InGaZnO4 (amorphous, quench rate = 270 K/ps), Ga atom (bonded to 5 O; 3.42 Å from the defect) at interstitial H (charge -1; as a hydroxyl; nearest metals Ga at 2.3 Å, Ga at 2.6 Å, In at 2.9 Å, Ga at 2.9 Å and Zn at 3.0 Å) by LAK on r²SCAN geometries (remark: such values missed their lab check; a learned potential made the glass; metals trap two of the electrons, and in HSE06 such forms are almost never as stable as charge +1; includes a lasting rearrangement of the glass) → ⁷¹Ga quadrupolar coupling constant C_Q 15.5 MHz